Formula; System; Method; Remark; Result
gaseous CoCl(NH2); name: amidochlorocobalt; binary-encounter-Bethe (BEB) theory on G0W0 levels//ωB97X-D3(BJ); not checked against measurements; "peak total electron-impact ionization cross section 9.65 Å²; electron energy at the peak of the ionization cross section 85 eV"
gaseous TiOI2; name: diiodooxotitanium; binary-encounter-Bethe (BEB) theory on G0W0 levels//ωB97X-D3(BJ); not checked against measurements; "peak total electron-impact ionization cross section 15.6 Å²; electron energy at the peak of the ionization cross section 60 eV"
gaseous GaHMe; name: hydrido(methyl)gallium; binary-encounter-Bethe (BEB) theory on G0W0 levels//ωB97X-D3(BJ); this method missed its lab check; peak total electron-impact ionization cross section 7.35 Å²
gaseous AlCl(NH2); name: amidochloroaluminium; binary-encounter-Bethe (BEB) theory on Hartree-Fock orbitals with an ωB97M-V threshold; this method missed its lab check; peak total electron-impact ionization cross section 8.79 Å²
gaseous MgHCl; name: chlorohydridomagnesium; binary-encounter-Bethe (BEB) theory on Hartree-Fock orbitals with an ωB97M-V threshold; this method missed its lab check; peak total electron-impact ionization cross section 6.60 Å²
gaseous AuMe3; name: trimethylgold; binary-encounter-Bethe (BEB) theory on G0W0 levels//ωB97X-D3(BJ); not checked against measurements; "peak total electron-impact ionization cross section 17.0 Å²; electron energy at the peak of the ionization cross section 72 eV"
gaseous SnF; name: tin monofluoride; binary-encounter-Bethe (BEB) theory on G0W0 levels//ωB97X-D3(BJ); this method missed its lab check; peak total electron-impact ionization cross section 5.46 Å²
gaseous MoCl3(NEtMe); name: trichloro(ethylmethylamido)molybdenum; binary-encounter-Bethe (BEB) theory on G0W0 levels//ωB97X-D3(BJ); not checked against measurements; "peak total electron-impact ionization cross section 26.8 Å²; electron energy at the peak of the ionization cross section 70 eV"
gaseous Ga(CF3)3; name: tris(trifluoromethyl)gallium; binary-encounter-Bethe (BEB) theory on G0W0 levels//ωB97X-D3(BJ); this method missed its lab check; peak total electron-impact ionization cross section 17.4 Å²
gaseous SbOBr; name: bromooxoantimony; binary-encounter-Bethe (BEB) theory on G0W0 levels//ωB97X-D3(BJ); this method missed its lab check; peak total electron-impact ionization cross section 10.2 Å²
gaseous Mo(iPrCp)2; name: bis(isopropylcyclopentadienyl)molybdenum; binary-encounter-Bethe (BEB) theory on G0W0 levels//ωB97X-D3(BJ); not checked against measurements; "peak total electron-impact ionization cross section 50.3 Å²; electron energy at the peak of the ionization cross section 69 eV"
gaseous SiCpCl3; name: trichloro(cyclopentadienyl)silane; binary-encounter-Bethe (BEB) theory on G0W0 levels//ωB97X-D3(BJ); this method missed its lab check; peak total electron-impact ionization cross section 24.6 Å²